DFT results

Calculations on an O atom (bonded to 1 In, 1 Ga and 2 Zn; 3.80 Å from the defect) at interstitial H (charge -1; as a hydroxyl; nearest metals Zn at 2.4 Å, Ga at 2.5 Å, Ga at 2.7 Å, Zn at 2.9 Å and Zn at 2.9 Å) in amorphous InGaZnO4 with HSE06 on r²SCAN geometries (remark: such values missed their lab check; a learned potential made the glass; it may ionize in a larger cell; metals trap two of the electrons, and in HSE06 such forms are almost never as stable as charge +1) yield an oxygen-17 quadrupolar coupling C_Q of -3.68 MHz. Calculations on an O atom (bonded to 2 In, 1 Ga and 1 Zn; 3.94 Å from the defect) at an O vacancy (charge +2; the missing O was bonded to 1 In and 2 Ga; nearest metals In at 2.0 Å, Ga at 2.6 Å, Ga at 2.7 Å, Zn at 3.1 Å and Zn at 3.3 Å) in amorphous In-Ga-Zn oxide (In:Ga:Zn = 2:1:1) with r²SCAN (remark: such values missed their lab check; a learned potential made the glass) yield an oxygen-17 quadrupolar coupling C_Q of 2.06 MHz and a quadrupole asymmetry parameter η of 0.82.